CdSnS₂ (space group P4/mmm), neutral H in an interstitial position, vs. pure elements, 32 atoms/cell
functional: BEEF-vdW
remark: doubtful: it includes the strain energy of another functional's geometry
E_form: 1.78 eV

La₂Ni₃AuAs₄ (space group P4̄m2), neutral As-site vacancy (site 3 of 3), vs. pure elements, 40 atoms/cell
functional: OFR2
remark: doubtful: it includes the strain energy of another functional's geometry
E_form: 1.18 eV

Sr3Nb2O7 (space group I4/mmm), neutral Nb interstitial, 24-atom cell, from the pure elements
functional: r²SCAN
E_form: 9.59 eV

Ba₂CaYTe₄ (space group P2/m), neutral Ca-on-Y antisite, vs. pure elements, 32 atoms/cell
functional: r2SCAN+SOC
remark: doubtful: it includes the strain energy of another functional's geometry
E_form: -0.73 eV

Ba₂RuAlO₆ (space group R3̄m), neutral Ru-on-Al antisite (site 1 of 2), vs. pure elements, 40 atoms/cell
functional: HSE06
remark: not the ground state; doubtful: it includes the strain energy of another functional's geometry
E_form: 4.93 eV

SrPtSb (space group P6̄m2), neutral Sb-site vacancy, vs. pure elements, 24 atoms/cell
functional: HSE06
remark: doubtful: it includes the strain energy of another functional's geometry
E_form: 3.04 eV

ScCu₅Ga₇ (space group C2), neutral C in an interstitial position, vs. pure elements, 26 atoms/cell
functional: PBEsol
E_form: 2.96 eV

Zr4CoPd (space group P4/mcc), neutral Zr-on-Pd antisite, 24-atom cell, from the pure elements
functional: optPBE-vdW
remark: doubtful: it includes the strain energy of another functional's geometry
E_form: 2.51 eV

ordered HfS₀.₅Te₁.₅ (space group C2/m), neutral S-site vacancy, vs. pure elements, 36 atoms/cell
functional: rVV10
E_form: 3.79 eV

Ca₂Pt₄AgGa₃ (space group P4̄m2), neutral Ga-site vacancy (8-fold site), vs. pure elements, 30 atoms/cell
functional: PBEsol
E_form: 1.78 eV

Na₂AgSbBr₆ (space group R3), neutral Ag-on-Na antisite (site 2 of 2), vs. pure elements, 40 atoms/cell
functional: PBEsol
E_form: 2.66 eV

HfTaNb (space group P3m1), neutral Nb-site vacancy, vs. pure elements, 27 atoms/cell
functional: rMS-RPBEl
remark: doubtful: it includes the strain energy of another functional's geometry
E_form: 2.33 eV

Mg5VO6 (space group C2/m), neutral F interstitial, 36-atom cell, from the pure elements
functional: PBEsol
E_form: -0.30 eV

LaAgCuZn₃ (space group P6̄m2), neutral Cu-site vacancy, vs. pure elements, 36 atoms/cell
functional: PBEsol
E_form: 0.81 eV

LaRuNiGa₂ (space group P4/nmm), neutral Ru-on-Ga antisite (5-fold site), vs. pure elements, 30 atoms/cell
functional: PET-OMAD-S (machine-learned potential)
E_form: 1.31 eV

SnSi₈C (space group Cm), neutral Si-site vacancy (site 7 of 8), vs. pure elements, 30 atoms/cell
functional: LDA
remark: doubtful: it includes the strain energy of another functional's geometry
E_form: 1.00 eV

La2NbO5 (space group I4/m), neutral La-on-Nb antisite, 32-atom cell, from the pure elements
functional: r²SCAN
E_form: 0.71 eV

In5Al2P4Sb3 (space group Cm), neutral Sb-on-In antisite (site 1 of 5), 42-atom cell, from the pure elements
functional: LDA
remark: doubtful: it includes the strain energy of another functional's geometry
E_form: 1.36 eV

YCuP (space group P6₃/mmc), neutral Cu-on-P antisite, vs. pure elements, 24 atoms/cell
functional: PBEsol
E_form: 3.47 eV

Sn4S3Se4Te (space group R3m), neutral Te-on-Sn antisite (next to 3 S and 3 Se), 24-atom cell, from the pure elements
functional: optB88-vdW
remark: doubtful: it includes the strain energy of another functional's geometry
E_form: 1.27 eV

SrYPb₆ (space group Fm3̄m), neutral Sr-on-Y antisite, vs. pure elements, 32 atoms/cell
functional: r²SCAN
E_form: -0.38 eV

Pt₃Ni₅ (space group Cmmm), neutral O in an interstitial position, in the platinum-rich limit, using a cell of 32 atoms
functional: r2SCAN+rVV10
remark: doubtful: it includes the strain energy of another functional's geometry
E_form: -0.07 eV

Hf₃ZrC₂N₂ (space group C2/m), neutral Hf-site vacancy (next to 2 C and 4 N), vs. pure elements, 32 atoms/cell
functional: r2SCAN+D3(BJ)
remark: doubtful: it includes the strain energy of another functional's geometry
E_form: 4.58 eV

Ca₂Pt₇CuP₃ (space group I4̄m2), neutral Pt-site vacancy (site 2 of 4), vs. pure elements, 26 atoms/cell
functional: SOGGA
remark: doubtful: it includes the strain energy of another functional's geometry
E_form: 1.82 eV

NaSr2Ta3O9 (space group P-3m1), neutral Ta vacancy (site 2 of 2), 30-atom cell, from the pure elements
functional: r²SCAN
E_form: 5.46 eV

Ca₂Pt₄GaSi₃ (space group P4̄m2), neutral H in an interstitial position, vs. pure elements, 40 atoms/cell
functional: PBEsol
E_form: 0.22 eV

Y₃AsS₂ (space group Immm), neutral B in an interstitial position, vs. pure elements, 30 atoms/cell
functional: PBEsol
E_form: 2.78 eV

Cd₃Zn₃S₄Te₂ (space group Cm), neutral Te-on-Zn antisite (site 1 of 3), vs. pure elements, 36 atoms/cell
functional: PBEsol
E_form: 2.31 eV

V3FeGaSe8 (space group R3m), neutral Fe-on-V antisite, 26-atom cell, from the pure elements
functional: OFR2
remark: doubtful: it includes the strain energy of another functional's geometry
E_form: 2.22 eV

LaAg₂Sn₂ (space group I4/mmm), neutral Sn-site vacancy, vs. pure elements, 25 atoms/cell
functional: HSE06
remark: doubtful: it includes the strain energy of another functional's geometry
E_form: 1.32 eV

TaW₂MoS₈ (space group Cm), neutral Mo-on-W antisite (site 2 of 2), vs. pure elements, 24 atoms/cell
functional: mBEEF
remark: doubtful: it includes the strain energy of another functional's geometry
E_form: -0.23 eV

Nb₂MoSe₆ (space group P1̄), neutral Nb-on-Mo antisite, vs. pure elements, 36 atoms/cell
functional: PET-OMat-S (machine-learned potential)
remark: doubtful: it includes the strain energy of another functional's geometry
E_form: -0.66 eV